Computed values

gallium monophosphide, carbon incorporated on the phosphorus sublattice | hybrid DFT (HSE06) | closest carbon–gallium distance, charge state -1: 2.04 Å | distance of the C atom from the lattice site, charge -1: 0.01 Å
splitting of an adsorbed O2 molecule into 2 O adatoms on O-precovered Rh(211), initial O coverage 16.9 nm⁻², 1.07 nm² cell | harmonic transition-state theory on r2SCAN+rVV10//rev-vdW-DF2 (remark: the same calculation in rev-vdW-DF2 missed its lab check on clean surfaces' barriers; the surface itself rearranges; the energy of spin polarization is rev-vdW-DF2's; the layer rearranges into a higher form than its reference, and a lower one may exist; the layer has a lower arrangement that the search missed; may include a further rebuilding of the surface; the layer is metastable; the slab's lower magnetic state isn't used) | log₁₀ of the forward rate constant kf (s⁻¹) at 200 °C: 7.0 | log₁₀ of the forward rate constant kf (s⁻¹) at 300 °C: 8.1 | log₁₀ of the forward rate constant kf (s⁻¹) at 400 °C: 8.9
fcc Ir asymmetric 52.2° Σ75 GB (3 -4 0)/(2 -11 10) with C segregation, lowest arrangement found, 3.61 solute atoms per nm² | RPBE (remark: not checked against measurements) | average segregation energy per solute atom, referenced to the solute's most stable site in bulk Ir (negative = bound): -1.69 eV
pristine m-HfO2(-111), ordered monolayer of the carboxylic acid C3H6O2 (R-COOH → RCOO* + H*, R = ethyl, H* on a surface anion), 2.29 molecules per nm², 1 per cell | r2SCAN+rVV10 on rev-vdW-DF2 geometries (remark: not checked against measurements) | ΔE_rxn per molecule (vs uncoated surface + gas, negative if favourable): -2.96 eV
wurtzite Al0.75Sc0.25N with B on 8.33% of the cation sites, (0001) film at -1% biaxial strain, one quasi-random Al32Sc12B4N48 cell, uniform polarization reversal through the layered hexagonal structure | r2SCAN+rVV10 (remark: this method missed its lab check; real films switch at far lower fields) | forward-switching intrinsic Ec, from the steepest gradient of the energy–polarization path: 23.8 MV/cm | intrinsic switching field from the maximum slope of the energy path, backward: 25.6 MV/cm
chlorine abstraction from CpTiCl3* by AlH3* yielding CpTiCl2* and AlH3Cl* on the Al-terminated (110) surface of Al3Ti | RPBE//rev-vdW-DF2 (remark: only an estimate, as no saddle converged) | Ea relative to separately adsorbed reactants: 0.77 eV
amorphous Si3N4 with 4.3 NH2 and 4.3 NH per nm², reaction [C5H7O2]* + Mo(CO)6 → [C5H7O2]Mo(CO)5* + CO at a full inhibitor layer of acetylacetone (enol) (bound by Hacac + NH2* → C5H7O2* + NH3; 3.4 per nm²), less one molecule per cell,, 1.16 nm² cell | ωB97M-V//r2SCAN+rVV10 (remark: not checked against measurements; its edge-sharing tetrahedra may be unusually reactive; one patch of a glass that a learned potential made; the slab has a lower form) | ΔE, separated reactants → adsorbed products: -0.14 eV | overall energy change of reaction from isolated reactants to isolated products: 0.02 eV
CH3CH adsorbed on Ru/Si-terminated CsCl-type RuSi(110) | rev-vdW-DF2 | net QTAIM charge on the adsorbate: -0.89 e | change in work function due to adsorption of one adsorbate per 0.97 nm²: -0.38 eV | ω_max of the adsorbate (harmonic): 2995 cm^-1